gaseous ZrCl, name: zirconium monochloride / ωB97M-V//ωB97X-D3(BJ) (remark: not checked against measurements; a ground state's spin is unsure) / adiabatic ionization energy 6.52 eV / electron affinity at the fixed neutral geometry 1.08 eV / EA_adiab 1.13 eV
gaseous GaMe2(iPr)⁻, doublet, anion of: isopropyldimethylgallium / ωB97X-D3(BJ) (remark: the ion is at best metastable) / zero-point energy E_ZP 4.414 eV
a-In–Ga–Zn–O with cation ratio In:Ga:Zn = 1:3:2, Ga atom (bonded to 5 O; 3.70 Å from the defect) at an O vacancy holding two H (charge 0; as two H on metals; the missing O was bonded to 1 Ga and 3 Zn; nearest metals Ga at 1.8 Å, Zn at 2.0 Å, Zn at 2.2 Å, Zn at 2.2 Å and Ga at 3.0 Å) / LAK on r2SCAN geometries (remark: such values missed their lab check; a learned potential made the glass) / ⁷¹Ga quadrupolar coupling constant C_Q 31.1 MHz
clean TiN (100) facet, 1,2-ethanedithiol adsorbed, A = 1.16 nm² per cell / r2SCAN+rVV10 (remark: its electronic state is in doubt) / shortest distance from the molecule's S to the surface's Ti 2.69 Å / net Bader charge on the adsorbed molecule -0.04 e
Si2Ta (P6222), migration of the Mo interstitial / r²SCAN / Mo magnetic moment at the saddle point 0.0 Bohr magnetons / saddle-point relaxation volume 24.2 Å3 / minimum Mo-Si distance at the transition state 2.27 Å / minimum Mo-Ta distance at the transition state 2.54 Å
MeCpH adsorbed on Ir(211), MeCpH: 1-methylcyclopentadiene / detailed balance with unit sticking on RPBE//rev-vdW-DF2 (remark: the same calculation in rev-vdW-DF2 missed its lab check on binding energies) / log10(k_des/s⁻¹) at 200 °C -1.0 / log10(k_des/s⁻¹) at 300 °C 2.4 / log10(k_des/s⁻¹) at 400 °C 4.8
rutile cell of 8 TiO2 formula units with 4 Ti replaced with Al and 2 O atoms removed, lowest-energy configuration found, relaxed to zero stress, space group P1, parent rutile axes with a ≤ b / GGA-PBEsol (remark: the same calculation in r2SCAN+rVV10 missed its lab check; the rutile cell is probably only metastable; undoped rutile TiO2 comes out much too soft) / soft TO mode frequency for E ∥ a 130 1/cm / soft-mode frequency (E ∥ b) 112 1/cm / soft-mode frequency ω_s in the c direction 380 1/cm / relative weight of the soft mode in the phonon part of the permittivity (E ∥ a) 0.18 / Δε_soft/ε_ion along b 0.27 / c-axis soft-mode contribution normalized to the c-axis ionic dielectric constant 0.13
clean molybdenum (110) surface, reaction MoO2(acac)2 → C10H13MoO6* + H* (by C-H scission; MoO2(acac)2 = bis(acetylacetonato)dioxomolybdenum), A = 1.54 nm² per cell / RPBE//r2SCAN+rVV10 (remark: not checked against measurements; other bonds change too) / ΔE_r for forming the adsorbed products from the non-interacting reactants, with the surface annealed -3.37 eV
monoclinic P21/c phase of Hf0.5Zr0.5O2 with 6.25 cat.% Al, a compensating O-vacancy site fraction of 1.56% and an uncompensated one of 3.12%, relaxed lattice parameters and positions (zero stress), one Hf15Zr15Al2O61 SQS, no configurational averaging / r²SCAN (remark: not checked against measurements) / relative energy with respect to the ferroelectric Pca2_1 phase -23.4 meV per formula unit
hydroxylated m-HfO2(-111) slab with 2.3 singly coordinated and 2.3 bridge-bonded OH groups per nm² of surface, C atom (in C6H6N; bonded to H and 2 C; one of 5 alike) of the adsorbed product of the step OH* + aniline → NHPh* + H2O, adsorbate coverage of 0.76 per nm² / HSE06 ΔSCF on r2SCAN+rVV10 geometries (remark: not checked against measurements; the product may have lower forms) / core-level C 1s binding-energy shift (relative to C bonded to H and 2 C in gaseous aniline, 1.39 and 1.40 Å from its heavy neighbours) -0.63 eV
gaseous Mo(OEt), name: ethoxomolybdenum / ωB97M-V//ωB97X-D3(BJ) / lowest-energy spin multiplicity 6
amorphous SiO2 with 4.1×10¹⁴ OH/cm², reaction [C4H7O2]* + Hf(NMe2)4 → NMe2* + [C4H7O2]Hf(NMe2)3 (Hf(NMe2)4 = tetrakis(dimethylamido)hafnium) at a full inhibitor layer of butanoic acid (bound by nPrCOOH + OH* → C4H7O2* + H2O; 3.4 per nm²), cell footprint 1.45 nm², gas pressure set to 10 Pa / transition-state theory on optB88-vdW//r2SCAN+rVV10 (remark: not checked against measurements; an unconfirmed saddle; one patch of a glass that a learned potential made; the slab has a lower form; with estimated vibrations) / log k (base 10, k in s⁻¹) for the surface reaction from the adsorbed state at 250 °C -4.3
low-density a-InGaZnO4 model with ρ = 4.75 g·cm⁻³, nearest metal to an H on metal at an O vacancy holding one H (charge +1) / r²SCAN (remark: such values missed their lab check; a learned potential made the glass; some sites include a lasting rearrangement of the glass) / mean abs(C_Q) of ⁷¹Ga for 12 sites with Ga as that atom 16.6 MHz / lowest gallium-71 quadrupolar coupling magnitude C_Q across 12 sites where the atom is gallium 8.2 MHz / magnitude of the strongest ⁷¹Ga NMR quadrupolar coupling C_Q among 12 such Ga sites 22.1 MHz / 1σ scatter in the magnitude of C_Q(⁷¹Ga) over 12 sites occupied by Ga 4.2 MHz
Cr + Pd system (two neutral atoms in free space), lowest-energy state found, with respect to the isolated atoms / scalar-relativistic PBE0 (remark: not checked against measurements) / energy relative to the separated atoms at R = 1.2 Å 43.99 eV / energy relative to the separated atoms at R = 1.3 Å 27.29 eV / energy relative to the separated atoms at R = 1.4 Å 17.21 eV / energy relative to the separated atoms at R = 1.5 Å 10.40 eV / energy relative to the separated atoms at R = 1.6 Å 5.873 eV / energy relative to the separated atoms at R = 1.8 Å 1.246 eV
monoclinic Ga2O3 (β phase, C2/m) with a substitutional W density of 9.5×10²⁰/cm³ (2.5% of the Ga lattice sites), ordered array of neutral impurities, 6 nearest-neighbor O, pure host's r2SCAN lattice, spin-orbit coupling neglected / LAK on r2SCAN geometries (remark: not checked against measurements; dopant states pin the Fermi level, so the carrier count is an estimate) / shift ΔE of the lowest CBM-derived majority-spin level upon doping 0.045 eV / spectral weight carried by the lowest component of the split majority-spin conduction band edge 78 % / change in energy on doping of the second-lowest component of the split majority-spin conduction band edge 0.201 eV / spectral weight of the second-lowest level into which the conduction band edge splits (majority spin) 15 %
the reactant complex of the gas-phase abstraction TiBr4 + SiH3 → TiBr3 + SiH3Br, doublet / r2SCAN-D4//ωB97X-D3(BJ) (remark: not checked against measurements) / ΔH_298 with respect to the isolated reactants -2.0 kJ mol⁻¹
polar orthorhombic (Pca21) HfO2 with Y on 3.12% of the cation sites and Ta on 3.12% of the cation sites, stress-free, one quasi-random Hf30YTaO64 cell / GGA-PBEsol (remark: not checked against measurements) / bulk modulus (Voigt–Reuss–Hill average) 217 GPa / shear modulus (Voigt–Reuss–Hill average) 112 GPa
the gas-phase dissociation Si(NH2)(OMe)2⁻ → Si(NH2)(OMe)⁻ + OCH3 / ωB97M-V//ωB97X-D3(BJ) (remark: not checked against measurements) / fragmentation energy at 0 K 4.51 eV
polar dissociation of an isolated SiF2Cl2 molecule to SiFCl2⁺ and F⁻ by electron impact / B2GP-PLYP-D3(BJ)//ωB97X-D3(BJ) (remark: not checked against measurements) / minimum energy thermochemically required for the reaction at 0 K 11.47 eV
Si substituting for Sc at the coincidence interface of Al3Sc(111) with two sheets of graphene, substituting on the most open Sc site, one solute atom per 0.87 nm², matched at 3:16 surface cells, rotated by 30°, graphene strained by 1.8% and 1.8% / r2SCAN+rVV10 (remark: not checked against measurements; an idealized interface, with no sites tried inside the graphene; the solute relaxes over 1 Å off that site) / energy of the segregated solute minus that of the solute on a substitutional site in bulk Al3Sc -1.26 eV
isolated slab with 5 metal-atom layers built from bulk antipolar Pbca ZrO2 in the (201) orientation, hkl relative to a 10.1 Å × 5.3 Å × 5.1 Å cell, unpassivated / r2SCAN+rVV10 (remark: not checked against measurements; it may have no barrier to the lower form; only metastable) / surface energy per unit area (mean of both faces) 1.8 J m-2 / E − E(bulk monoclinic P21/c) 857.4 meV per cation / relative energy (vs. this slab's lowest-energy structure found) 14 meV per cation / magnitude of the vacuum-level step across the film 0.28 eV
cleavage of hydrogen from surface-bound CH3C(CH2)CH3, with CH3C(CH2)CH2 and H both staying adsorbed, on RuAl(100) terminated by aluminum / rev-vdW-DF2 / carbon-hydrogen distance in the activated complex (bond being broken) 1.70 Å / rigid-slab imaginary frequency at the first-order saddle point, given as a positive number 698 1/cm / Bader charge on the adsorbate in the transition state (net) -1.50 e / ZPE correction to E_a,fwd -0.13 eV
a-In–Ga–Zn–O with cation ratio In:Ga:Zn = 5:1:3, O atom (bonded to 1 Ga and 2 Zn at 1.82 to 1.95 Å), no defects, quench #1 / HSE06 on r2SCAN geometries (remark: such values missed their lab check; a learned potential made the glass) / oxygen-17 quadrupolar coupling C_Q 4.64 MHz
zinc blende AsGa (F-43m), Ge on the Ga site (Ge_Ga), charge +1, defect conc. 1E20 cm-3, w/o free-carrier scattering / HSE06 (partly with r2SCAN force constants) + T-matrix and Boltzmann transport (remark: the same calculation in r2SCAN missed its lab check on dopants that give free carriers; the defect's scattering is probably a little low) / phonon thermal conductivity degradation (T = 300 K) 5.8 % / added lattice thermal resistivity Δ(1/κ_L) at 300 K 1.3 m K/kW